{"formula": "monoclinic AsInO6Zn2", "sg": "C2/c, monoclinic", "xc": "r²SCAN", "electron effective mass m* [m_0]": 0.25}
{"formula": "SrFe2F6", "sg": "C2/m", "xc": "HSE", "theoretical minimum direct band gap [eV]": 3.62}
{"formula": "LiYI4", "sg": "C2/m", "xc": "r2SCAN + spin-orbit coupling", "electronic band gap at the r2SCAN+SOC level [eV]": 2.21}
{"formula": "monoclinic C4H3O2N2I", "sg": "P2_1, monoclinic", "xc": "r2SCAN+rVV10", "effective mass of holes in the b direction [m_0]": 2.9, "effective mass of holes at 2° to the a-axis [m_0]": 33}
{"formula": "Na2CuRhCl6", "sg": "R3", "xc": "r2SCAN shifted to the HSE06 gap", "index of refraction at 589 nm for light polarized perpendicular to the c-axis": 3.35, "refractive index at 589 nm for light polarized along c": 3.50}
{"formula": "cubic Ca3Ge4Ni4", "sg": "I-43m, cubic", "xc": "r²SCAN", "calcium electric field gradient (V_zz) [×10²¹ V/m²]": -5.47, "Ca quadrupolar asymmetry parameter η_Q": 0.00, "modulus of the calcium nuclear quadrupole coupling e²Qq/h [MHz]": 5.39, "highest Ca NQR frequency [MHz]": 1.16, "nickel electric field gradient (V_zz) [×10²¹ V/m²]": -0.40, "Ni quadrupolar asymmetry parameter η_Q": 0.00}
{"formula": "monoclinic GeRbS2SeTl", "sg": "C2/m, monoclinic", "xc": "r2SCAN+rVV10 shifted to the HSE06 gap", "RI at 589 nm (along b)": 2.50, "refractive index at 589 nm at 27° to the c axis": 2.53, "principal refractive index at 589 nm (62° from a)": 2.64}
{"formula": "rhombohedral AgAl6", "sg": "R-3, rhombohedral", "xc": "r²SCAN", "CIELAB lightness L*": 93, "a* coordinate in CIELAB color space": -1, "b* coordinate in CIELAB colour space": -1, "CIELAB chroma": 1}